Computed values

Calculations on Mg₂YAsO₆ (#146) (23% unlike-species pairs, R3 ordering) with HSE06 yield a volumetric mass density of 4.824 g/cm^3, a ⟨d_NN⟩ of 1.915 Å, a cell parameter a of 5.196 Å and a lattice parameter c of 27.24 Å.
With HSE06+D3, we obtain for ordered Zr₀.₂₅Ti₀.₇₅S₂ (#12) a volumetric mass density of 3.248 g/cm^3 and a ⟨d_NN⟩ of 2.428 Å.
Calculations on C₂H₈ClN (#12) with HSE06+D3 yield a volumetric mass density of 1.202 g/cm^3, a ⟨d_NN⟩ of 1.159 Å, a cell parameter a of 10.23 Å, a cell parameter along the b axis of 9.119 Å, a lattice parameter c of 5.277 Å and a conventional unit cell angle β of 113.8 deg.
With r2SCAN, we obtain for Nb₂Mn₃Mo (#166) (remark: doubtful) a volumetric mass density of 8.410 g/cm^3, a ⟨d_NN⟩ of 2.613 Å, a cell parameter a of 5.049 Å, a lattice parameter c of 11.98 Å and an average nearest-neighbor distance at the 6-coordinate Mn site of 2.507 Å.
Calculations on Ba₃SrFe₂Se₉ (#156) (pressure: 6 GPa) with r2SCAN (remark: not the ground state) yield a volumetric mass density of 5.870 g/cm^3, a ⟨d_NN⟩ of 2.593 Å, a shortest Ba–neighbor distance in the first coordination shell of 3.403 Å and a relative change in volume ΔV/V_0 of -15.72 %.
Calculations on ordered HgSe₀.₇₅S₀.₂₅ (#8) with r2SCAN+D3(BJ) yield a volumetric mass density of 8.294 g/cm^3, a ⟨d_NN⟩ of 2.463 Å, a cell parameter a of 8.835 Å, a cell parameter along the b axis of 13.10 Å, a lattice parameter c of 8.620 Å and a conventional unit cell angle β of 120.7 deg.
With r2SCAN, we obtain for K₂CuAgHf₂O₆ (#38) a volumetric mass density of 6.043 g/cm^3, a ⟨d_NN⟩ of 2.094 Å, a cell parameter a of 8.265 Å, a cell parameter along the b axis of 3.275 Å, a lattice parameter c of 14.27 Å and an O-site bond distance averaged over the first neighbor shell of 2.176 Å.
Calculations on HfTaSi (#189) with r2SCAN yield a volumetric mass density of 12.27 g/cm^3, a ⟨d_NN⟩ of 2.671 Å, a cell parameter a of 7.011 Å, a lattice parameter c of 3.695 Å and an average nearest-neighbor distance at the 4-coordinate Ta site of 2.612 Å.
With HSE06+D3, we obtain for cubic lanthanum gallate a volumetric mass density of 7.410 g/cm^3, a ⟨d_NN⟩ of 2.090 Å, a cell parameter a of 3.860 Å and an average nearest-neighbor distance at the 4-coordinate La site of 2.729 Å. As measured, LaGaO3 (perovskite, Pnma) has a density of 7.208 g/cm³ (from unit-cell volume).
With PBEsol, we obtain for C1b NiMnSb (biaxial ε_∥ = +2.25%, (001) plane) a volumetric mass density of 7.747 g/cm^3, a ⟨d_NN⟩ of 2.541 Å, a shortest Ni–neighbor distance in the first coordination shell of 2.541 Å, a maximum first-shell bond length around nickel of 2.541 Å and an ε_zz (z normal to the (001) plane) of -2.051 %. In experiments on unstrained NiMnSb (C1_b half-Heusler, F-43m), the density is 7530 kg/m³.
Calculations on FeCo₂Ni (#139) with PBEsol yield a volumetric mass density of 9.127 g/cm^3, a ⟨d_NN⟩ of 2.460 Å, a cell parameter a of 3.480 Å, a lattice parameter c of 6.984 Å and an average nearest-neighbor distance at the 12-coordinate Co site of 2.463 Å.
With r2SCAN, we obtain for ordered Sc₂Te₀.₂₅Se₀.₇₅ (#107) a volumetric mass density of 4.314 g/cm^3, a ⟨d_NN⟩ of 2.769 Å, a cell parameter a of 5.444 Å, a lattice parameter c of 18.81 Å and an average nearest-neighbor distance at the 6-coordinate Se site of 2.841 Å.
With rev-vdW-DF2, we obtain for LiBiS (#11) a volumetric mass density of 5.615 g/cm^3, a ⟨d_NN⟩ of 2.513 Å, a cell parameter a of 4.589 Å, a cell parameter along the b axis of 4.546 Å, a lattice parameter c of 7.031 Å and a conventional unit cell angle β of 90.93 deg.
Calculations on InAl₂ (#139) with PBEsol yield a volumetric mass density of 4.811 g/cm^3, a ⟨d_NN⟩ of 2.881 Å, a cell parameter a of 2.992 Å, a lattice parameter c of 13.02 Å and an average nearest-neighbor distance at the 12-coordinate Al site of 2.985 Å.
With r2SCAN, we obtain for ZrPd₃Si₅ (#44) a volumetric mass density of 5.963 g/cm^3, a ⟨d_NN⟩ of 2.502 Å, a cell parameter a of 4.107 Å, a cell parameter along the b axis of 12.48 Å, a lattice parameter c of 5.985 Å and an average nearest-neighbor distance at the 10-coordinate Zr site of 2.831 Å.
Calculations on ordered Ga₁.₅In₀.₅NAs (#6) with r2SCAN yield a volumetric mass density of 6.026 g/cm^3, a ⟨d_NN⟩ of 2.118 Å, a cell parameter a of 5.019 Å, a cell parameter along the b axis of 3.620 Å, a lattice parameter c of 7.611 Å and a conventional unit cell angle β of 90.73 deg.
With r2SCAN, we obtain for SrMg2Au2In2 (R-3m) a volumetric mass density of 7.407 g/cm^3, a ⟨d_NN⟩ of 2.880 Å, a cell parameter a of 4.608 Å, a lattice parameter c of 27.80 Å and an average nearest-neighbor distance at the 10-coordinate In site of 3.145 Å.
With r2SCAN, we obtain for V2Cr3Ru (R-3m) a volumetric mass density of 7.720 g/cm^3, a ⟨d_NN⟩ of 2.493 Å, a cell parameter a of 4.674 Å, a lattice parameter c of 12.24 Å and an average nearest-neighbor distance at the 16-coordinate V site of 2.836 Å.
With PBEsol, we obtain for Ni₄Pd₃ (#139) a volumetric mass density of 10.70 g/cm^3, a ⟨d_NN⟩ of 2.488 Å, a cell parameter a of 2.640 Å, a lattice parameter c of 24.68 Å and an average nearest-neighbor distance at the 12-coordinate Pd site of 2.655 Å.
With PBEsol, we obtain for Zr₂MnIr₂CoAl₂ (#115) (remark: doubtful) a volumetric mass density of 10.39 g/cm^3, a ⟨d_NN⟩ of 2.667 Å, a cell parameter a of 4.363 Å, a lattice parameter c of 6.165 Å and an average nearest-neighbor distance at the 8-coordinate Co site of 2.676 Å.
With PBEsol, we obtain for L21 MnFe₂Si (biaxial ε_∥ = +1.5%, (001) plane) a volumetric mass density of 7.553 g/cm^3, a ⟨d_NN⟩ of 2.405 Å, a shortest Mn–neighbor distance in the first coordination shell of 2.405 Å, a maximum first-shell bond length around manganese of 2.405 Å and an ε_zz (z normal to the (001) plane) of -2.411 %.
Calculations on SbOBr2I (C2/m) with rev-vdW-DF2 yield a volumetric mass density of 4.996 g/cm^3, a ⟨d_NN⟩ of 2.415 Å, a cell parameter a of 13.59 Å, a cell parameter along the b axis of 3.886 Å, a lattice parameter c of 11.85 Å and a conventional unit cell angle β of 115.6 deg.
With r2SCAN, we obtain for Hf2TeSe (P-6m2) a volumetric mass density of 11.11 g/cm^3, a ⟨d_NN⟩ of 2.771 Å, a cell parameter a of 3.563 Å, a lattice parameter c of 7.663 Å and an average nearest-neighbor distance at the 6-coordinate Hf site of 2.812 Å.
Calculations on Pt₃B₂ (#74) with r2SCAN yield a volumetric mass density of 15.87 g/cm^3, a ⟨d_NN⟩ of 2.150 Å, a cell parameter a of 3.153 Å, a cell parameter along the b axis of 5.435 Å, a lattice parameter c of 14.82 Å and a Pt-site bond distance averaged over the first neighbor shell of 2.227 Å.
Calculations on Pt5Ag (Cmmm) with r2SCAN yield a volumetric mass density of 19.28 g/cm^3, a ⟨d_NN⟩ of 2.777 Å, a cell parameter a of 3.981 Å, a cell parameter along the b axis of 11.94 Å, a lattice parameter c of 3.925 Å and an average nearest-neighbor distance at the 12-coordinate Ag site of 2.805 Å.
Calculations on plutonium trifluoride (PuF₃) (#176) with PBEsol yield a volumetric mass density of 8.329 g/cm^3, a ⟨d_NN⟩ of 2.358 Å, a cell parameter a of 6.066 Å, a lattice parameter c of 3.768 Å and an average nearest-neighbor distance at the 3-coordinate F site of 2.406 Å. Experimentally, PuF3 (LaF3 type, P-3c1) has a density of 9.33 g/cm³.
With r2SCAN, we obtain for CsNiF3 (Pm-3m) a volumetric mass density of 5.668 g/cm^3, a ⟨d_NN⟩ of 2.261 Å, a cell parameter a of 4.176 Å and an average nearest-neighbor distance at the 12-coordinate Cs site of 2.953 Å.
Calculations on ordered Ga₀.₂Al₀.₈P (#119) with HSE06 yield a volumetric mass density of 2.701 g/cm^3, a ⟨d_NN⟩ of 2.367 Å, a cell parameter a of 3.868 Å, a lattice parameter c of 27.33 Å and an average nearest-neighbor distance at the 4-coordinate P site of 2.368 Å.
Calculations on TiZr₅C₆ (#12) with r2SCAN yield a volumetric mass density of 6.309 g/cm^3, a ⟨d_NN⟩ of 2.301 Å, a cell parameter a of 5.705 Å, a cell parameter along the b axis of 9.881 Å, a lattice parameter c of 5.706 Å and a conventional unit cell angle β of 109.5 deg.
Calculations on LaSc₃As₄ (#65) with r2SCAN yield a volumetric mass density of 5.197 g/cm^3, a ⟨d_NN⟩ of 2.785 Å, a cell parameter a of 8.032 Å, a cell parameter along the b axis of 11.35 Å, a lattice parameter c of 4.019 Å and an average nearest-neighbor distance at the 6-coordinate Sc site of 2.805 Å.
With PBEsol, we obtain for AgCuHgGeTe₄ (#1) a volumetric mass density of 6.677 g/cm^3, a ⟨d_NN⟩ of 2.606 Å, a cell parameter a of 7.506 Å, a cell parameter along the b axis of 7.546 Å and a lattice parameter c of 13.94 Å.
Calculations on Fe₁₂GaGe₃ (#44) (antiferromagnetic order between adjacent (010) planes) with PBEsol yield a volumetric mass density of 8.862 g/cm^3 and a ⟨d_NN⟩ of 2.456 Å.